DFT results

Formula	System	Theory	Remark	Result
surface reaction CH2NC_ads → CH2_ads + CN_ads over Cu(111)	-	optB88-vdW//rev-vdW-DF2	not checked against measurements	energy change of the surface reaction, each species adsorbed on its own 0.32 eV
oxidation of the Si–Si bond in the silicon cluster model SiH2(OH)–SiH(SiH3)2 by aqueous peracetic acid	3 further explicit waters, etchant at 1 mol/L, an alternative to the lowest path found, multistep oxidation	LC-ωPBE-D3(BJ)/SMD//B3LYP-D4	this method missed its lab check	overall free-energy barrier ΔG‡ (25 °C, largest climb from the reactants or any earlier minimum) 101.3 kJ/mol
gas-phase reaction Fe(CO)4(SMe2) → Fe(CO)3(SMe2) + CO	-	CCSD(T)//PBE0-D3(BJ)	a ground state's spin is unsure; a large T1 diagnostic	BDE_298 155.8 kJ/mol
amorphous SiO2 surface bearing 4.1 OH groups per nm²	GeCl4 adsorbed, 1.45 nm² cell	transition-state theory on optB88-vdW//r²SCAN+rVV10	not checked against measurements; one patch of a glass that a learned potential made; the reference surface relaxed to a lower form; the slab has a lower form	activation energy of non-dissociative desorption at 250 °C (Arrhenius) 0.70 eV; lg(k_des/s⁻¹), molecular desorption, T = 150 °C 7.6; lg(k_des/s⁻¹), molecular desorption, T = 250 °C 9.2; lg(k_des/s⁻¹), molecular desorption, T = 350 °C 10.3; lg(k_des/s⁻¹), molecular desorption, T = 450 °C 11.0